DFT results

- Ba3Bi6MgSe13 (space group P21/m): r2SCAN+rVV10 Bader partial charge averaged over Ba sites 1.46 e, Bader partial charge averaged over Bi sites 1.13 e, Bader partial charge averaged over Mg sites 1.68 e, Bader partial charge averaged over Se sites -0.99 e
- Mn3Zn9Zr (space group C2/m): r2SCAN ΔE_f -0.13 eV per atom
- K5O6W (space group C2/m): r2SCAN tungsten 5d density of states at the Fermi energy per eV per tungsten atom 0.004, oxygen 2p density of states at the Fermi energy per eV per oxygen atom 1.29
- Al2Na2SSe3 (space group C2): r2SCAN r2SCAN-calculated gap in the absence of spin-orbit effects 3.58 eV
- Y6PtSe2S3 (space group C2/m): r2SCAN (remark: metallic, and in good metals electrons carry most of the heat) bulk modulus divided by modulus of rigidity 1.80, longitudinal sound velocity v_L 4.93 km s⁻¹, v_t 2.78 km s⁻¹, Debye-averaged speed of sound 3.09 km s⁻¹, Debye characteristic temperature 325 K, κ_L,min 0.73 W/(m K)
- nitronium nitrate (nitric anhydride): r2SCAN+rVV10 C11 53.7 GPa, C12 26.5 GPa, C13 14.2 GPa, C33 33.6 GPa, C44 8.2 GPa
- Bi8S9 (space group R-3m): r2SCAN+rVV10 Bi–S nearest-neighbor distance 2.73 Å, NN Bi–Bi separation 3.00 Å
- AuHfSc (space group C2/m): r2SCAN ΔE_f -0.49 eV per atom
- B-type promethium sesquioxide: HSE06 (remark: 4f levels left out) calculated VBM–CBM gap 5.18 eV
- Ga2Rh3W (space group P4/mmm): r2SCAN calculated VBM–CBM gap 0.00 eV
- Ca3Ga2Sn2 (space group Immm): r2SCAN Bader volume averaged over Ca sites 16.0 Å3, Bader volume averaged over Ga sites 27.6 Å3, Bader volume averaged over Sn sites 43.9 Å3
- Pu3Au4Zn2 (space group C2/m): r2SCAN EFG tensor eigenvalue V_zz for Zn 7.54 ×10²¹ V/m², quadrupole asymmetry parameter for zinc 0.19, abs(C_Q) for Zn 22.3 MHz, Zn NQR frequency ν_NQR (highest line) 6.63 MHz
- Ca2Ge3Pt4Zn (space group P-4m2): r2SCAN calcium 3d density of states at the Fermi energy per eV per calcium atom 0.38, platinum 5d density of states at the Fermi energy per eV per platinum atom 0.42, zinc 3d density of states at the Fermi energy per eV per zinc atom 0.012, germanium 4s density of states at the Fermi energy per eV per germanium atom 0.046, germanium 4p density of states at the Fermi energy per eV per germanium atom 0.54
- CaMgO6Pu (space group P-31c): r2SCAN+SOC r2SCAN gap with SOC 0.27 eV
- La3Rh2Si3 (space group Cmcm): r2SCAN number of 3p electrons per silicon atom in filled states 2.8, Si 3p-band center vs. E_F (occupied states) -2.56 eV
- Bi5LaO9 (space group Cm): r2SCAN Bader volume averaged over La sites 18.1 Å3, Bader volume averaged over Bi sites 21.2 Å3, Bader volume averaged over O sites 14.7 Å3